Computed values

transition-state theory on optB88-vdW//r2SCAN+rVV10 run on bare Ru(0001) slab, reaction [C2H3O2]* + Ru(C6H6)(chd) → [C2H3O2]Ru(C6H6)* + chd (Ru(C6H6)(chd) = (benzene)(1,3-cyclohexadiene)ruthenium) at a full inhibitor layer of acetic acid (bound by AcOH → C2H3O2* + ½ H2; 7.6 per nm²), in-plane cell area 1.57 nm², pressure of the gas 10 Pa (remark: not checked against measurements; from a constrained structure, not a true saddle; the true top may be higher; with estimated vibrations) finished: log10 of the reactive sticking coefficient at 250 °C = -27.4
transition-state theory on ωB97M-V//r2SCAN+rVV10 run on a-HfO2 with a surface OH coverage of 6.7 per nm², reaction O-[C3H9Si]* + Hf(NO3)4 → O-Hf(NO3)3* + [C3H9Si]NO3 at a full inhibitor layer of (dimethylamino)trimethylsilane (bound by SiMe3(NMe2) + H* → SiC3H9* + C2H7N; 2.5 per nm²), less one molecule per cell,, in-plane cell area 1.19 nm², pressure of the gas 10 Pa (remark: not checked against measurements; one patch of a glass that a learned potential made; with estimated vibrations) finished: log10(k/s⁻¹) from the adsorbed state at 250 °C = -7.4
transition-state theory on rev-vdW-DF2//r2SCAN+rVV10 run on bare Cu(111) slab, reaction [C4H9S]* + SiH(NMe2)3 → NMe2* + [C4H9S]SiH(NMe2)2 (SiH(NMe2)3 = tris(dimethylamino)silane) at a full inhibitor layer of butanethiol (bound by BuSH → C4H9S* + ½ H2; 6.1 per nm²), in-plane cell area 1.48 nm², pressure of the gas 10 Pa (remark: not checked against measurements; a surface atom is drawn up, over an unknown barrier; an inhibitor lifts off the surface, over an unknown barrier; from a constrained structure, not a true saddle; the final products' energy is unknown; with estimated vibrations) finished: lg(r_net / s⁻¹) per site, competing pathways excluded, T = 150 °C = -56.0, lg(r_net / s⁻¹) per site, competing pathways excluded, T = 250 °C = -45.7, lg(r_net / s⁻¹) per site, competing pathways excluded, T = 350 °C = -38.7
transition-state theory on rev-vdW-DF2//r2SCAN+rVV10 run on OH-terminated a-WO3 (4.1 OH/nm²) as a model for tungsten native oxide, tricarbonyl(1,3-cyclohexadiene)ruthenium adsorbed, simulation cell cross-section 1.46 nm² (remark: not checked against measurements; one patch of a glass that a learned potential made) finished: Arrhenius activation energy of molecular desorption at 250 °C = 0.51 eV, log10 of the molecular desorption rate constant in s⁻¹ at 150 °C = 11.7, log10 of the molecular desorption rate constant in s⁻¹ at 250 °C = 12.9
transition-state theory on HSE06-D3(BJ)//r2SCAN+rVV10 run on β-Si3N4(0001) with 6.0 OH and 6.0 NH per nm², carrying the product of O-H* + MoCp2H2 → O-MoH(C5H5)2* + H2, H2 adsorbed, simulation cell cross-section 1.50 nm² (remark: not checked against measurements; the slab has a lower form) finished: log10 of the molecular desorption rate constant in s⁻¹ at 150 °C = 12.5, log10 of the molecular desorption rate constant in s⁻¹ at 250 °C = 12.5, log10 of the molecular desorption rate constant in s⁻¹ at 350 °C = 12.5, log10 of the molecular desorption rate constant in s⁻¹ at 450 °C = 12.5
rev-vdW-DF2//r2SCAN+rVV10 run on Si0.5Ge0.5(100) with Si–Ge dimers each carrying OH on the Si and H on the Ge, the OH alternating sides along the row, reaction O-[C3H9Si]* + MoCl5 → O-MoCl4* + [C3H9Si]Cl at a full inhibitor layer of (dimethylamino)trimethylsilane (bound by SiMe3(NMe2) + H* → SiC3H9* + C2H7N; 3.3 per nm²), simulation cell cross-section 1.22 nm² (remark: not checked against measurements; one random arrangement of the alloy) finished: energy of the separated products relative to the separated reactants = -0.64 eV
r2SCAN+rVV10 run on bare W(110) slab, reaction HfCp(NMe2)3 → C11H22HfN3* + H* (by C-H scission; HfCp(NMe2)3 = (cyclopentadienyl)tris(dimethylamido)hafnium) at a full inhibitor layer of benzenethiol (bound by PhSH → C6H5S* + ½ H2; 2.0 per nm²), less one molecule per cell,, simulation cell cross-section 1.48 nm² finished: transition-state C–H distance (reacting atoms) = 1.54 Å, transition-state H–W distance (reacting atoms) = 1.84 Å, transition-state C–W distance (reacting atoms) = 2.37 Å
transition-state theory on r2SCAN+rVV10 run on wurtzite CoO(0001) with 5.7 bridging OH per nm² (a model of cobalt's native oxide), ethanol adsorbed, 1.40 nm² cell, gas at 10 Pa (remark: not checked against measurements; includes a rearrangement of the surface) finished: log10 of the equilibrium fractional coverage by the intact molecule at 250 °C, ignoring reactions = -1.6
transition-state theory on optB88-vdW//r2SCAN+rVV10 run on a-SiO2 with a surface OH coverage of 4.1 per nm², tricarbonyl(trimethylenemethane)ruthenium adsorbed on a full inhibitor layer of phenylphosphonic acid (bound by PhPO3H2 + OH* → PC6H6O3* + H2O; 3.4 per nm²), less one molecule per cell,, in-plane cell area 1.45 nm², pressure of the gas 10 Pa (remark: not checked against measurements; one patch of a glass that a learned potential made; the slab has a lower form; with estimated vibrations) finished: log10 of the equilibrium fractional coverage by the intact molecule at 250 °C, ignoring reactions = -4.4
rev-vdW-DF2//r2SCAN+rVV10 run on bare TiN(100), reaction [C5H4N]* + Mo(CO)6 → [C5H4N]Mo(CO)5* + CO at a full inhibitor layer of pyridine (bound by pyridine → C5H4N* + ½ H2; 4.5 per nm²), 1.78 nm² cell (remark: not checked against measurements; from a constrained structure, not a true saddle; its electronic state is in doubt) finished: barrier height measured from the adsorbed state = 5.62 eV
transition-state theory on r2SCAN+rVV10 run on bare Pt(111) slab, reaction Ru(tmm)(CO)3 → Ru(tmm)(CO)2* + CO* (Ru(tmm)(CO)3 = tricarbonyl(trimethylenemethane)ruthenium) at a full inhibitor layer of 3-hexyne (bound by hexyne → C6H9* + ½ H2; 3.0 per nm²), less one molecule per cell,, in-plane cell area 1.67 nm², pressure of the gas 10 Pa (remark: not checked against measurements; from a constrained structure, not a true saddle; the product can fall back, so it assumes a further step that takes 1 s; the top may be a constrained point on the way into the layer; with estimated vibrations) finished: lg(r_net / s⁻¹) per site, competing pathways excluded, T = 150 °C = 2.6, lg(r_net / s⁻¹) per site, competing pathways excluded, T = 250 °C = 1.6, lg(r_net / s⁻¹) per site, competing pathways excluded, T = 350 °C = -0.4
optB88-vdW//r2SCAN+rVV10 run on amorphous Ta2O5 with 4.7 OH per nm², carrying the product of O-H* + MoOCl4 → O-MoOCl3* + HCl, reaction MoOCl3* + H2 → MoHOCl2* + HCl, simulation cell cross-section 1.27 nm² (remark: not checked against measurements; a lower path may exist; one patch of a glass that a learned potential made; the precursor's own reaction is doubtful; the slab has a lower form) finished: barrier height measured from the adsorbed state = 1.10 eV, TS energy relative to separated reactants = 1.00 eV
optB88-vdW//r2SCAN+rVV10 run on native oxide of molybdenum, modeled as amorphous MoO3 with 4.1 OH per nm², reaction [C5H4N]H* + HfCl4 → [C5H4N]HfCl3* + HCl at a full inhibitor layer of pyridine (bound by pyridine → C5H4N* + H*; 2.0 per nm²), simulation cell cross-section 1.46 nm² (remark: not checked against measurements; from a constrained structure, not a true saddle; one patch of a glass that a learned potential made) finished: TS energy relative to separated reactants = -0.01 eV
transition-state theory on rev-vdW-DF2//r2SCAN+rVV10 run on bare Co(0001) slab, H2 adsorbed on a full inhibitor layer of acetylacetone (enol) (bound by Hacac → C5H7O2* + ½ H2; 2.7 per nm²), in-plane cell area 1.47 nm², pressure of the gas 10 Pa (remark: r2SCAN+rVV10 missed its lab check on layers' densities and losses) finished: log10 of the equilibrium fractional coverage by the intact molecule at 250 °C, ignoring reactions = -8.1
transition-state theory on optB88-vdW//r2SCAN+rVV10 run on dimerized Si(100)-(2×1) slab bearing one OH per dimer along one side of the row and one H per dimer along the other, reaction O-H* + RuCp2 → O-Ru(C5H5)* + CpH (RuCp2 = bis(cyclopentadienyl)ruthenium), in-plane cell area 1.18 nm², pressure of the gas 10 Pa (remark: r2SCAN+rVV10 missed its lab check on sticking probabilities; an upper limit; with estimated vibrations) finished: lg(r_net / s⁻¹) per site, competing pathways excluded, T = 150 °C = -14.2, lg(r_net / s⁻¹) per site, competing pathways excluded, T = 250 °C = -10.8, lg(r_net / s⁻¹) per site, competing pathways excluded, T = 350 °C = -8.9, lg(r_net / s⁻¹) per site, competing pathways excluded, T = 450 °C = -7.7